DFT results

formula	space group	theory	result
Co3CuO16P4	Pm, No. 6	r2SCAN+U	number of electrons in occupied 3d states per Cu atom 9.1; occupied Cu 3d band center relative to the valence band maximum -3.76 eV; number of electrons in occupied 3d states per Co atom 6.8; occupied Co 3d band center relative to the valence band maximum -4.26 eV; number of electrons in occupied 3p states per P atom 1.0; occupied P 3p band center relative to the valence band maximum -5.22 eV
Ti2Rh5ZnB2	P4/mbm	r2SCAN	number of electrons in occupied 3d states per Ti atom 2.7; barycentre of the filled part of the Ti 3d band referenced to the Fermi energy -2.54 eV; number of electrons in occupied 4d states per Rh atom 8.3; barycentre of the filled part of the Rh 4d band referenced to the Fermi energy -3.52 eV; number of electrons in occupied 3d states per Zn atom 10; barycentre of the filled part of the Zn 3d band referenced to the Fermi energy -7.35 eV
BaPd4Si12 (barium palladium silicide)	Im-3, No. 204	r2SCAN	number of electrons in occupied 5p states per Ba atom 5.9; barycentre of the filled part of the Ba 5p band referenced to the Fermi energy -12.83 eV; number of electrons in occupied 4d states per Pd atom 9.2; barycentre of the filled part of the Pd 4d band referenced to the Fermi energy -4.02 eV; number of electrons in occupied 3p states per Si atom 2.7; barycentre of the filled part of the Si 3p band referenced to the Fermi energy -3.19 eV
DyPo	Fm-3m, No. 225	r2SCAN+rVV10	number of electrons in occupied 5d states per Dy atom 2.3; barycentre of the filled part of the Dy 5d band referenced to the Fermi energy -3.22 eV; number of electrons in occupied 6p states per Po atom 4.4; barycentre of the filled part of the Po 6p band referenced to the Fermi energy -4.57 eV
DyCo6Ge6	P6/mmm	r2SCAN	number of electrons in occupied 5d states per Dy atom 2.6; barycentre of the filled part of the Dy 5d band referenced to the Fermi energy -3.95 eV; number of electrons in occupied 3d states per Co atom 8.0; barycentre of the filled part of the Co 3d band referenced to the Fermi energy -1.94 eV; number of electrons in occupied 4s states per Ge atom 1.4; barycentre of the filled part of the Ge 4s band referenced to the Fermi energy -9.32 eV
CsTl2LaF6 (cesium thallium lanthanum fluoride)	R3, No. 146	r2SCAN	number of electrons in occupied 5p states per Cs atom 5.9; occupied Cs 5p band center relative to the valence band maximum -5.73 eV; number of electrons in occupied 6s states per Tl atom 1.9; occupied Tl 6s band center relative to the valence band maximum -1.99 eV; number of electrons in occupied 6p states per Tl atom 0.4; occupied Tl 6p band center relative to the valence band maximum -2.40 eV
KTlF4 (potassium thallium fluoride)	P31, No. 144	r2SCAN	number of electrons in occupied 2p states per F atom 5.6; occupied F 2p band center relative to the valence band maximum -1.12 eV
C11H11ClN4O2	Cc, No. 9	r2SCAN+rVV10	number of electrons in occupied 2p states per C atom 2.6; occupied C 2p band center relative to the valence band maximum -5.64 eV; number of electrons in occupied 1s states per H atom 0.6; occupied H 1s band center relative to the valence band maximum -6.28 eV; number of electrons in occupied 2p states per O atom 4.7; occupied O 2p band center relative to the valence band maximum -3.66 eV
ordered PbSe0.2S0.8	C2/m, No. 12	r2SCAN+rVV10	number of electrons in occupied 6s states per Pb atom 1.9; occupied Pb 6s band center relative to the valence band maximum -7.48 eV; number of electrons in occupied 6p states per Pb atom 1.5; number of electrons in occupied 4p states per Se atom 4.6; occupied Se 4p band center relative to the valence band maximum -2.56 eV; number of electrons in occupied 3p states per S atom 4.7
intermetallic Ca4ZnGa2	R-3m, No. 166	r2SCAN	number of electrons in occupied 3d states per Zn atom 10; barycentre of the filled part of the Zn 3d band referenced to the Fermi energy -7.14 eV; number of electrons in occupied 4s states per Ga atom 1.6; barycentre of the filled part of the Ga 4s band referenced to the Fermi energy -5.72 eV; number of electrons in occupied 4p states per Ga atom 3.6; barycentre of the filled part of the Ga 4p band referenced to the Fermi energy -0.97 eV
Hf3Ni3PdAs4	Pm	r2SCAN	number of electrons in occupied 5d states per Hf atom 3.2; barycentre of the filled part of the Hf 5d band referenced to the Fermi energy -3.32 eV; number of electrons in occupied 3d states per Ni atom 8.9; barycentre of the filled part of the Ni 3d band referenced to the Fermi energy -2.19 eV; number of electrons in occupied 4d states per Pd atom 9.2; barycentre of the filled part of the Pd 4d band referenced to the Fermi energy -3.96 eV
LaZn2Al2	I4/mmm	r2SCAN	number of electrons in occupied 5d states per La atom 2.5; barycentre of the filled part of the La 5d band referenced to the Fermi energy -2.05 eV; number of electrons in occupied 4f states per La atom 0.1; barycentre of the filled part of the La 4f band referenced to the Fermi energy -1.52 eV; number of electrons in occupied 3d states per Zn atom 9.9; barycentre of the filled part of the Zn 3d band referenced to the Fermi energy -7.52 eV